[DFT (PBEsol)] MoRhNi2 (space group P4/mmm) (remark: without LO-TO splitting): highest optical phonon frequency at Γ = 237 cm^-1